{"compound": "Ru2RhNi", "space_group": "Pmmm, orthorhombic", "method": "PET-OMat-S (machine-learned potential)", "K_0 [GPa]": 256}
{"compound": "moissanite-6H (SiC)", "system": "-1% (10-10) biaxial strain", "method": "DFT (PBE)", "electron effective mass [m_e]": 0.49, "experiment": "unstrained SiC (6H, P63mc): electron mass 0.69 m_e"}
{"compound": "Fe4O3F5", "space_group": "Amm2, orthorhombic", "system": "-2.25% [010] uniaxial strain", "method": "DFT (PBE)", "lattice parameter along the a axis [Å]": 6.112, "unit cell dimension b [Å]": 6.929, "c-axis length [Å]": 6.385, "ρ [g/cm^3]": 4.499, "⟨d_NN⟩ [Å]": 1.949, "min. F–1NN distance [Å]": 2.024}
{"compound": "BaPd2P2", "space_group": "P4/mmm", "method": "DFT (PBE)", "lowest ω_opt(Γ) (< 0 if imaginary) [1/cm]": 79.43}
{"compound": "Y2MnIrPb2", "space_group": "P-4m2, tetragonal", "method": "r2SCAN meta-GGA", "D(E_F) [states/eV per atom]": 0.546, "near-E_F spin polarization [%]": 67.92, "largest atomic spin magnetic moment [μB]": 4.016}
{"compound": "Ca2Co3Sb4", "space_group": "I4/mmm, tetragonal", "method": "DFT (PBE)", "magnetic moment per atom [μB/atom]": 0.17}
{"compound": "WMoBi2Cl2", "space_group": "P-6m2", "method": "HSEsol", "largest atomic spin magnetic moment [μB]": 1.584}
{"compound": "La3LuO4Cl4", "space_group": "I4mm, tetragonal", "method": "DFT (PBE)", "remark": "doubtful", "harmonic mean of the directional hole effective masses [m_e]": 1.059}
{"compound": "ordered Mg0.5Zn0.5WO4", "space_group": "P2, monoclinic", "system": "-0.5% [001] uniaxial strain", "method": "DFT (PBEsol)", "distance from magnesium to the furthest atom in its first coordination sphere [Å]": 2.142, "average lateral strain [%]": 0.162}
{"compound": "Cd3MnTe4", "space_group": "Pmm2, orthorhombic", "system": "+4.5% biaxial strain parallel to (001), zero out-of-plane strain", "method": "r²SCAN+rVV10", "theoretical energy band gap [eV]": 1.09}
{"compound": "ordered Si2.5Ge0.5C2", "space_group": "R3m, rhombohedral", "method": "DFT-LDA", "N(E) within ~0.2 eV of E_F [states/eV per atom]": 0.195}
{"compound": "DyFe2Si2", "space_group": "I4/mmm, tetragonal", "method": "AM05+U", "remark": "doubtful: the cells may be in different spin or electronic states, so their differences needn't come from the stated change", "magnetic moment per atom [μB/atom]": 1.06}